amorphous Si$_3$N$_4$ surface with 4.3 NH$_2$ nm⁻² and 4.3 NH nm⁻², reaction N-H* + HfCp(NMe2)3 → N-Hf(C5H5)(NMe2)2* + HNMe2 (HfCp(NMe2)3 = (cyclopentadienyl)tris(dimethylamido)hafnium) at a full inhibitor layer of 2,2,6,6-tetramethyl-3,5-heptanedione (enol) (bound by Hthd + NH2* → C11H19O2* + NH3; 1.7 per nm²), at a gas pressure of 10 Pa, in a 1.16 nm² simulation cell
functional: transition-state theory on ωB97M-V//r2SCAN+rVV10
remark: not checked against measurements; from a constrained structure, not a true saddle; its edge-sharing tetrahedra may be unusually reactive; one patch of a glass that a learned potential made; the final products' energy is unknown; the slab has a lower form; with estimated vibrations
log10 of the net rate per site in s⁻¹, ignoring competing reactions (150 °C): -79.8
log10 of the net rate per site in s⁻¹, ignoring competing reactions (250 °C): -65.4
log10 of the net rate per site in s⁻¹, ignoring competing reactions (350 °C): -55.6

non-crystalline SiO$_2$ with 4.1 surface OH groups per square nanometer, reaction O-[C3H9Si]* + MoOCl4 → O-MoOCl3* + [C3H9Si]Cl at a full inhibitor layer of (dimethylamino)trimethylsilane (bound by SiMe3(NMe2) + H* → SiC3H9* + C2H7N; 2.8 per nm²), less one molecule per cell,, at a gas pressure of 10 Pa, in a 1.45 nm² simulation cell
functional: transition-state theory on r2SCAN+rVV10
remark: not checked against measurements; from a constrained structure, not a true saddle; one patch of a glass that a learned potential made; the slab has a lower form; with estimated vibrations
log10 of the net rate per site in s⁻¹, ignoring competing reactions (250 °C): -14.0
log10 of the net rate per site in s⁻¹, ignoring competing reactions (400 °C): -11.0
log10 of the net rate per site in s⁻¹, ignoring competing reactions (550 °C): -9.0